Computed values

With r²SCAN, we obtain for interstitial O at the Σ9 (221)[1-10] symmetric tilt grain boundary in fluorite CoSi2 (0.79 solutes per nm² of boundary) (remark: not checked against measurements) a segregation energy from the same sort of site in bulk CoSi2 (negative if bound) at the most stable site of -1.18 eV.